DFT results

Calculations on the intermediate in the aqueous cleavage of the Si-O bond of Si(OH)3-OSiH3 (a cluster model of SiO2) by F⁻ (1 further explicit water, etchant at 1 mol/L, associative path; at this point: adduct) with ωB97M-V/SMD//B3LYP-D4 yield a WBI(Si–O_leaving) of 0.52, an IAO charge on the central Si atom of 1.90 e, a leaving-oxygen IAO charge of -1.02 e and a Wiberg index of the Si–F bond just formed of 0.46. Calculations on an O atom (of a hydroxyl; neighbours Ga at 1.95 Å (which has 5 O), In at 2.29 Å (5 O); H at 0.972 Å; 0.97 Å from the defect) at interstitial H (charge -1; as a hydroxyl; nearest metals Ga at 2.4 Å, In at 2.5 Å, In at 2.8 Å, Ga at 2.9 Å and Ga at 3.0 Å) in amorphous In-Ga oxide (In:Ga = 1:2) with HSE06 on r2SCAN geometries (remark: such values missed their lab check; a learned potential made the glass; it may ionize in a larger cell; metals trap two of the electrons, and in HSE06 such forms are almost never as stable as charge +1) yield a NQCC C_Q for ¹⁷O of -5.67 MHz and a quadrupolar asymmetry of 0.49. Calculations on the gas-phase DEA channel TeO(OH) + e⁻ → TeO + OH⁻ with CCSD(T)//ωB97X-D3(BJ) (remark: not checked against measurements) yield a thermochemical reaction threshold ΔE(0 K) of 1.00 eV. With r2SCAN+rVV10, we obtain for the reaction Hf(NMe2)3* → Hf(NMe2)2* + NMe2* (further dissociation; following Hf(NMe2)4 → Hf(NMe2)3* + NMe2*; the grafted Hf is bonded to three Ge of the surface) on clean Ge(100)-p(2×2) with buckled dimers (surface supercell of 1.28 nm²) a d(N–Ge) at the TS (bond formed) of 2.00 Å, a TS bond length of the Hf–N bond that is cleaved of 3.20 Å and a lower-bound estimate of the transition structure's imaginary frequency of 69 cm^-1.